Computed values

r²SCAN run on AcAgOS in P4/nmm finished: splitting of the top two valence bands = 0.00 eV
r²SCAN+rVV10 run on Li2In2SiSe6 in Cc finished: splitting of the top two valence bands = 0.00 eV
r²SCAN run on TlYP2S6 in P21 finished: splitting of the top two valence bands = 0.09 eV
r²SCAN+rVV10 run on CsK2OCl in P4/mmm finished: splitting of the top two valence bands = 0.35 eV
r²SCAN run on Ag2Se2O7 in C2/m finished: splitting of the top two valence bands = 0.18 eV
r²SCAN+rVV10 run on Rb2Ag2ZrSe4 in C222 finished: splitting of the top two valence bands = 0.22 eV
r²SCAN+rVV10 run on C8H7ClO2 in P2_1/c finished: splitting of the top two valence bands = 0.00 eV
r²SCAN+rVV10 run on C9H19O5P in P-1 finished: splitting of the top two valence bands = 0.00 eV
r²SCAN run on Mg2PdO4 in Cmmm finished: splitting of the top two valence bands = 0.40 eV
r²SCAN+rVV10 run on Ba2OIF in Cmme finished: splitting of the top two valence bands = 0.05 eV
r²SCAN+rVV10 run on NaSr2LaS4 in P2/m finished: splitting of the top two valence bands = 0.00 eV
r²SCAN+rVV10 run on CsScP2Se7 in C2 finished: splitting of the top two valence bands = 0.04 eV
r²SCAN+rVV10 run on C8H4N2 in Pmn2_1 finished: splitting of the top two valence bands = 0.00 eV
r²SCAN+rVV10 run on SrCa2Sb2 in P-3m1 finished: splitting of the top two valence bands = 0.37 eV
r²SCAN+rVV10 run on Cs2SrZn2Se4 in C2/m finished: splitting of the top two valence bands = 0.11 eV
r²SCAN run on KLi6SbO6 in R-3m finished: splitting of the top two valence bands = 0.36 eV
r²SCAN+rVV10 run on hexagonal Ge2Sb2Te5 in P-3m1 finished: splitting of the top two valence bands = 0.43 eV
r²SCAN run on Sc2(SO3)3 in P6_3/m finished: splitting of the top two valence bands = 0.00 eV
r²SCAN run on CsCrO3(OH) in P2_1/c finished: splitting of the top two valence bands = 0.00 eV
r²SCAN run on SrBiO2Cl in Cmcm finished: splitting of the top two valence bands = 0.35 eV
r²SCAN+rVV10 run on CaSn2S4 in Ama2 finished: splitting of the top two valence bands = 0.71 eV
r²SCAN run on Li3HoBi2S6 in C2/m finished: splitting of the top two valence bands = 0.72 eV
r²SCAN+rVV10 run on C4H3BrN2O in P2_1/c finished: splitting of the top two valence bands = 0.00 eV
r²SCAN run on Pb3O(OH)2I2 in C2/m finished: splitting of the top two valence bands = 0.02 eV